Calculated properties

tetragonal Rh2FeTi3 in P4/mmm by DFT-PBEsol → lowest ω_opt(Γ) (< 0 if imaginary) 68.31 cm⁻¹